Within DFT-r2SCAN, Zr$_{2}$P$_{2}$TeSe in No. 44 is found to have a volume of 20.6 Å³ per atom.
HgGaAlSeTe3 in P1 was studied in DFT-PBEsol (remark: doubtful), where its mean electron mass equals 0.12 electron masses.